Computed values

* Ta interstitial in a-Ta₄N, inserted into the largest voids, then relaxed, average over sites: r²SCAN (remark: a learned potential made the glass) electrons lost by Ta at its resting site (Bader analysis) 0.32 e, Bader volume of Ta at its equilibrium site 16.9 Å3, magnetic moment of Ta at its equilibrium site 0.0 Bohr magnetons, shortest interatomic distance from Ta after relaxation 2.32 Å